First-principles data

bismuth gallium aluminum nitride BiGa2AlN4 [#6] by DFT (PBE) → density 6.678 g/cm³, mean distance to the nearest neighbour 1.979 Å, lattice constant a 5.597 Å, lattice constant b 3.287 Å, lattice constant c 5.843 Å, β of the conventional cell 93.65 °
hafnium niobium titanium oxide Hf2NbTiO8 [#111] by DFT (PBEsol) → volume 10.5 Å³/atom
platinum nickel silicide PtNi3Si4 [#26], uniaxially strained by +2% along [100] by SevenNet-l3i5 (machine-learned potential) → volume 12.9 Å³/atom
tungsten molybdenum sulfide WMoS4 [#160], uniaxially strained by +1.5% along [1-100] by PBE+D3(BJ) → volume 17.4 Å³/atom
Ga-Sn compound GaSn [#119] by DFT (PBEsol) → density of states within about 0.2 eV of the Fermi level 0.488 states/eV per atom, mean Fermi velocity 11.56 10⁵ m/s
PtNi3Ge2Si2 [#6], +2.4% equibiaxial strain in (100) by DFT (PBEsol) → volume 13.6 Å³/atom
Ta3N5 [Imm2], +3% biaxial strain in the (001) plane by GLLB-SC → calculated band gap 2.52 eV
gallium aluminum oxide GaAlO3 [#160], -1% equibiaxial strain in (0001) by TPSS → mean electron mass 0.32 m_e
Hf4CN3 [#139], at a pressure of 12 GPa by MACE-MPA-0 (machine-learned potential) → volume 11.3 Å³/atom
Bi2Se2Te, two-dimensional (2D) nanosheet, in-plane εxx = εyy = -1.6% by WC → calculated band gap 1.25 eV
zirconium chloride ZrCl4 [#13] by optB88-vdW (remark: doubtful: it includes the strain energy of another functional's geometry) → energy of formation -2.08 eV/atom; vs observed: formation enthalpy -980.52 kJ/mol (polycrystal, 298.15 K, chlorination calorimetry)
titanium vanadium tantalum carbide Ti2VTa2C5 [#166] by DFT (PBEsol) → volume 10.1 Å³/atom